First-principles data

| crystal | symmetry | case | functional | surface energy [J/m2] |
|---|---|---|---|---|
| (001) CdC6H6O6N2·5H2O surface | C2/c | - | r2SCAN+rVV10 | 1.61 |
| (111) PbSi7 surface | P-43m | - | r2SCAN | 1.17 |
| (210) NaSrSb surface | Pnma | - | r2SCAN | 0.52 |
| CdTa2O6 | Pbcn | (311) surface | r2SCAN+rVV10 | 1.29 |